{"compound": "clean (110) surface of tungsten", "system": "surface W atom (bonded to 10 W, and to Nb and Cl of the adsorbate; level with the adsorbate-free surface's top heavy atom; one of 4 alike) beside reacted NbCl5 (split into Cl2Nb (on W) and 3 × Cl (on W)), adsorption density 0.88 nm⁻²", "method": "r²SCAN+rVV10", "remark": "other products may be lower", "shortest bond length W-W [Å]": 2.67, "longest bond length W-W [Å]": 3.21, "bond length W-Nb (to the adsorbate) [Å]": 2.62, "bond length W-Cl (to the adsorbate) [Å]": 2.71}